Calculated properties

Formula & System & Method & Remark & Result \\
\hline
amorphous Ga-Zn-O with Ga:Zn = 1:2 & O atom (bonded to 2 Ga and 1 Zn; 3.80 Å from the defect) at interstitial H (charge -1; as a hydroxyl; nearest metals Zn at 2.4 Å, Zn at 2.6 Å, Zn at 2.6 Å, Zn at 2.6 Å and Zn at 2.7 Å) & DFT-r2SCAN & such values missed their lab check; a learned potential made the glass; metals trap two of the electrons, and in HSE06 such forms are almost never as stable as charge +1; includes a lasting rearrangement of the glass & ¹⁷O C_Q 4.69 MHz; asymmetry η$_Q$ of the quadrupole coupling tensor 0.68 \\
amorphous In-Ga-O with In:Ga = 3:1 & O atom (bonded to 2 In and 1 Ga at 1.87 to 2.18 Å), sample 5, generated by quenching, no defect introduced & DFT-r2SCAN & such values missed their lab check; a learned potential made the glass & ¹⁷O C_Q 4.78 MHz; asymmetry η$_Q$ of the quadrupole coupling tensor 0.11 \\
amorphous In-Ga oxide (In:Ga = 1:2) & O atom (bonded to 1 In and 2 Ga; 2.98 Å from the defect) at an O vacancy holding two H (charge 0; as two H on metals; the missing O was bonded to 2 In and 1 Ga; nearest metals Ga at 1.9 Å, Ga at 2.7 Å, In at 2.9 Å, Ga at 3.2 Å and In at 3.3 Å) & LAK on r2SCAN geometries & such values missed their lab check; a learned potential made the glass & ¹⁷O C_Q 3.89 MHz \\
amorphous phase of In-Ga-Zn-O with 3:2:1 cation stoichiometry & O atom (bonded to 2 In, 1 Ga and 1 Zn at 1.89 to 2.21 Å), sample 7, generated by quenching, no defect introduced & HSE06 on r2SCAN geometries & such values missed their lab check; a learned potential made the glass & ¹⁷O C_Q -1.99 MHz \\
amorphous Ga-Zn-O with Ga:Zn = 5:1 & O atom (bonded to 2 Ga and 1 Zn; 2.89 Å from the defect) at interstitial H (charge -1; as H on metal; nearest metals Ga at 1.5 Å, Ga at 2.7 Å, Ga at 2.8 Å, Ga at 3.2 Å and Zn at 3.4 Å) & LAK on r2SCAN geometries & such values missed their lab check; a learned potential made the glass; usually not the lowest form at this charge & ¹⁷O C_Q 5.20 MHz \\
amorphous In-Zn oxide (In:Zn = 1:3) & O atom (bonded to 2 In and 2 Zn; 2.74 Å from the defect) at an O vacancy with one H 4.1 Å away (charge -1; as H on metal; the missing O was bonded to 1 In and 3 Zn; the metals nearest to the vacant site are In at 1.4 Å, Zn at 1.8 Å, Zn at 2.1 Å, Zn at 2.7 Å and Zn at 3.3 Å) & DFT-r2SCAN & such values missed their lab check; a learned potential made the glass; it may ionize in a larger cell; metals trap two of the electrons, and in HSE06 such forms are almost never as stable as charge +1; the sign means little, as η is near 1 & ¹⁷O C_Q 1.98 MHz; asymmetry η$_Q$ of the quadrupole coupling tensor 0.99 \\
amorphous phase of In-Ga-Zn-O with 2:3:1 cation stoichiometry & O atom (bonded to 2 In and 2 Ga; to 1 In and 2 Ga without the defect; 3.63 Å from the defect) at interstitial H (charge -1; as a hydroxyl; nearest metals In at 2.3 Å, Ga at 2.5 Å, Ga at 2.6 Å, Ga at 2.7 Å and Zn at 3.0 Å) & DFT-r2SCAN & such values missed their lab check; a learned potential made the glass; metals trap two of the electrons, and in HSE06 such forms are almost never as stable as charge +1; includes a lasting rearrangement of the glass & ¹⁷O C_Q 2.72 MHz; asymmetry η$_Q$ of the quadrupole coupling tensor 0.25 \\
In$_2$O$_3$ (amorphous) & O atom (bonded to 4 In; 2.94 Å from the defect) at interstitial H (charge +1; as a hydroxyl; nearest metals In at 2.5 Å, In at 2.6 Å, In at 2.6 Å, In at 3.0 Å and In at 3.4 Å) & LAK on r2SCAN geometries & such values missed their lab check; a learned potential made the glass & ¹⁷O C_Q -1.87 MHz \\
amorphous Ga-Zn-O with Ga:Zn = 2:1 & O atom (bonded to 2 Ga and 1 Zn; 3.08 Å from the defect) at an O vacancy holding one H (charge +1; as H on metal; the missing O was bonded to 2 Ga and 2 Zn; nearest metals Zn at 1.9 Å, Ga at 1.9 Å, Zn at 2.4 Å, Ga at 2.4 Å and Zn at 3.4 Å) & HSE06 on r2SCAN geometries & such values missed their lab check; a learned potential made the glass & ¹⁷O C_Q 5.32 MHz \\
amorphous phase of In-Ga-Zn-O with 1:4:1 cation stoichiometry & O atom (bonded to 1 Ga and 2 Zn; 3.04 Å from the defect) at an O vacancy (charge 0; the missing O was bonded to 1 In and 2 Ga; nearest metals In at 1.2 Å, Ga at 1.6 Å, Ga at 3.2 Å, Ga at 3.3 Å and Ga at 3.4 Å) & DFT-r2SCAN & such values missed their lab check; a learned potential made the glass; includes a lasting rearrangement of the glass & ¹⁷O C_Q 6.15 MHz; asymmetry η$_Q$ of the quadrupole coupling tensor 0.36 \\
amorphous In-Ga oxide (In:Ga = 1:5) & O atom (bonded to 1 In and 2 Ga; 2.19 Å from the defect) at interstitial H (charge +1; as a hydroxyl; nearest metals Ga at 2.5 Å, In at 2.6 Å, Ga at 2.6 Å, In at 2.6 Å and Ga at 2.7 Å) & LAK on r2SCAN geometries & such values missed their lab check; a learned potential made the glass & ¹⁷O C_Q 4.67 MHz \\
amorphous In-Ga-Zn oxide (In:Ga:Zn = 10:1:1) & O atom (bonded to 3 In and 1 Ga; 2.80 Å from the defect) at an O vacancy with one H 3.3 Å away (charge -1; as H on metal; the missing O was bonded to 2 Ga and 1 Zn; the metals nearest to the vacant site are Ga at 1.6 Å, In at 2.0 Å, Ga at 2.2 Å, Zn at 3.3 Å and In at 3.7 Å) & LAK on r2SCAN geometries & such values missed their lab check; a learned potential made the glass; it may ionize in a larger cell; metals trap two of the electrons, and in HSE06 such forms are almost never as stable as charge +1; includes a lasting rearrangement of the glass & ¹⁷O C_Q -2.67 MHz \\
amorphous In-Zn-O with In:Zn = 5:1 & O atom (bonded to 4 In; 3.23 Å from the defect) at two interstitial H from a split H2 (charge 0; as one H on metal and a hydroxyl; the metals nearest to either H are In at 1.8 Å, Zn at 2.3 Å, In at 2.6 Å, In at 2.8 Å and In at 3.2 Å) & LAK on r2SCAN geometries & such values missed their lab check; a learned potential made the glass & ¹⁷O C_Q 3.04 MHz \\
amorphous In-Ga oxide (In:Ga = 2:1) & O atom (bonded to 2 In and 1 Ga; 3.07 Å from the defect) at an O vacancy (charge +2; the missing O was bonded to 4 In; nearest metals In at 2.3 Å, In at 2.4 Å, In at 2.5 Å, In at 2.8 Å and In at 3.0 Å) & HSE06 on r2SCAN geometries & such values missed their lab check; a learned potential made the glass & ¹⁷O C_Q 6.24 MHz \\
amorphous In-Ga-Zn oxide (In:Ga:Zn = 2:1:1) & O atom (bonded to 2 In, 1 Ga and 1 Zn; to 3 In without the defect; 3.93 Å from the defect) at an O vacancy (charge 0; the missing O was bonded to 3 In and 1 Zn; nearest metals In at 1.8 Å, Zn at 2.1 Å, In at 2.3 Å, In at 2.3 Å and Ga at 3.3 Å) & HSE06 on r2SCAN geometries & such values missed their lab check; a learned potential made the glass & ¹⁷O C_Q 2.76 MHz \\
amorphous In-Ga oxide (In:Ga = 1:1) & O atom (neighbours Ga at 1.87 Å (which has 4 O), Ga at 1.99 Å (5 O), In at 2.06 Å (4 O); 3.91 Å from the defect) at an O vacancy (charge 0; the missing O was bonded to 3 Ga; nearest metals Ga at 1.4 Å, Ga at 1.9 Å, Ga at 2.3 Å, In at 3.4 Å and Ga at 3.7 Å) & HSE06 on r2SCAN geometries & such values missed their lab check; a learned potential made the glass & ¹⁷O C_Q 5.47 MHz; asymmetry η$_Q$ of the quadrupole coupling tensor 0.35 \\